- MgTiRuIr (F-43m): PET-MAD-S 1.6 (machine-learned potential) lowest optical phonon at the zone centre (negative if imaginary) 171.9 cm⁻¹
- Ag5CaSi (P4/mmm, No. 123), keeping the CaPd5Si lattice: HSE12s calculated band gap 0.00 eV
- CaSb (P63/mmc, No. 194): r²SCAN volume 32.6 Å³ per atom
- CuNa2PS4 (I-42m, No. 121): r²SCAN formation energy -0.73 eV per atom